RuY₆S₄ (Cmcm, no. 63); r2SCAN; volume per atom: 23 Å3/atom
PdNiCl₆ (P-31c, no. 163); r2SCAN+U+rVV10; volume per atom: 22 Å3/atom
PdCuGa5 (C2/c); r2SCAN; volume per atom: 16 Å3/atom
BiAu₆Pd₅ (Immm, no. 71); r2SCAN; volume per atom: 17 Å3/atom